Simulation summary

Q: What does harmonic transition-state theory on r2SCAN+rVV10//rev-vdW-DF2 give for Mo(CO)2(NO)* → Mo(CO)(NO)* + CO* on Mo(321) (remark: the same calculation in rev-vdW-DF2 missed its lab check on barriers; the saddle has no imaginary mode on a rigid slab)?
A: The log10 of the forward rate constant in s⁻¹ (200 °C) is 7.0, the log10 of the forward rate constant in s⁻¹ (300 °C) is 8.1, the log10 of the forward rate constant in s⁻¹ (400 °C) is 8.8 and the log10 of the backward rate constant in s⁻¹ (300 °C, per site at unit coverages) is 7.6.

Task: estimate the HSE06 result for a phosphorus–gallium divacancy (V_P–V_Ga) in GaP (charge +2, spin 1, about Cs symmetry, nucleus: P with 4 Ga at 2.36 to 2.37 Å, 7.63 Å from the atom with the most spin, mean of 2 alike) (remark: the isotropic part lacks core polarization).
Answer: principal ³¹P hyperfine value (smallest in size) 7.30 MHz, principal ³¹P hyperfine value (middle in size) 7.65 MHz and principal ³¹P hyperfine value (largest in size) 27.1 MHz

Q: What does ωB97M-V//ωB97X-D3(BJ) give for loss of H⁻ from gaseous RuHCl⁻ to give RuCl (remark: not checked against measurements)?
A: The dissociation energy at 0 K is 3.84 eV.

Q: What does ωB97X-D3(BJ) give for the first-order saddle point on the gas-phase ligand-exchange pathway from WOCl₄ + AlH(CH₃)₂ to WH(O)Cl₃ + Al(CH₃)₂Cl (step 2 of the 2-step path with 2S+1 = 1)?
A: The Al-Cl distance (bond that the reaction forms) is 2.15 Å and the Al-Cl Mayer bond order (bond that the reaction forms) is 0.96.